First-principles data

* PbSb2O6-type manganese antimonate: r2SCAN+U density 5.96 g cm⁻³, E_hull (compound itself excluded from the hull) 27 meV per atom
* La2TeS2 (space group P-3m1): DFT-r2SCAN density 5.11 g cm⁻³, E_hull (compound itself excluded from the hull) -40 meV per atom, cohesive energy per atom 5.55 eV/atom
* YRh4Ga3 (space group R-3m, No. 166): DFT-r2SCAN V/N 15 Å3/atom
* (010) Zr3GeC surface (space group Cmcm, No. 63): DFT-r2SCAN electron work function 4.5 eV
* (11-2) MgSbF5 surface (space group C2/c, No. 15): DFT-r2SCAN specific surface energy 0.4 J m-2
* Bi3InTa4O16 (space group P2, No. 3): DFT-HSE06 total magnetic moment per atom 0.0 μB per atom
* BaZn3Al2 (space group Cmcm, No. 63): DFT-r2SCAN density 5.23 g cm⁻³, E_hull (compound itself excluded from the hull) 23 meV per atom, cohesive energy per atom 2.52 eV/atom, electronic DOS g(E_F) 0.28 per eV per atom
* RbMo3Br7 (space group Cc, No. 9): r2SCAN+U+rVV10 computed blueshift of the optical absorption onset from the electronic band gap 0.00 eV